Simulation summary

| crystal | symmetry | method | result |
|---|---|---|---|
| Ti4AlGe7 | I-4m2, tetragonal | DFT (r2SCAN) | average atomic basin volume of titanium from Bader analysis 10.8 Å3; average atomic basin volume of aluminum from Bader analysis 10.5 Å3; average atomic basin volume of germanium from Bader analysis 19.6 Å3 |
| LiSr2PuO6 | P21/c, monoclinic | DFT (r2SCAN) | hole mass along the b-axis 3.2 mₑ; effective mass of holes at 17° to the c-axis 5.6 mₑ; hole effective mass at 17° from the normal to the bc plane 8.4 mₑ |
| Mg3Ru3Ge2Si | P-62m, hexagonal | DFT (r2SCAN) | imaginary part of the dielectric constant due to interband transitions at 0.5 eV 55; imaginary part of the dielectric constant due to interband transitions at 0.75 eV 29; imaginary part of the dielectric constant due to interband transitions at 1 eV 17; imaginary part of the dielectric constant due to interband transitions at 1.25 eV 19; imaginary part of the dielectric constant due to interband transitions at 1.5 eV 13; imaginary part of the dielectric constant due to interband transitions at 2 eV 17 |
| NiIrGa | C2/m, monoclinic | DFT (r2SCAN) | net magnetization 0.20 μ_B/atom |